Computed values

Zr4N4Cl3Br, neutral Br-on-Cl antisite (site 2 of 2) in a sheet, 36-atom cell
functional: PBE
remark: doubtful
CBM depth below vacuum: 4.77 eV